Simulation summary

1. Ge1 Sb1 Sr2 Te5 (space group Cmc21, #36): r2SCAN+rVV10 states at the Fermi level 0.18 per eV per atom
2. S2 Te3 Y6 Zn1 (space group C2/m, #12): r2SCAN+rVV10 states at the Fermi level 0.36 per eV per atom
3. Au2 Ba1 Sn2 (space group I4/mmm, #139): DFT-r2SCAN states at the Fermi level 0.41 per eV per atom
4. C1 La2 Pd1 Ru1 (space group P4/mmm, #123): DFT-r2SCAN states at the Fermi level 0.50 per eV per atom
5. Cr2 Li3 S6 Zr1 (space group C2/m, #12): DFT-r2SCAN states at the Fermi level 0.42 per eV per atom
6. Ga6 Ni4 Sr1 (space group P-6m2, #187): DFT-r2SCAN states at the Fermi level 0.34 per eV per atom
7. Co2 Ni3 (space group C2/m, #12): DFT-r2SCAN states at the Fermi level 0.99 per eV per atom
8. In1 Pt2 Sc6 (space group Immm, #71): DFT-r2SCAN states at the Fermi level 0.81 per eV per atom
9. Ag4 Au4 Pd1 (space group I4/mmm, #139): DFT-r2SCAN states at the Fermi level 0.24 per eV per atom
10. In3 Pt1 Sc8 (space group P63mc, #186): DFT-r2SCAN states at the Fermi level 0.43 per eV per atom
11. Al3 Au4 In1 Y2 (space group P-4m2, #115): DFT-r2SCAN states at the Fermi level 0.45 per eV per atom
12. Ti3InN (space group Cmmm): DFT-r2SCAN states at the Fermi level 0.66 per eV per atom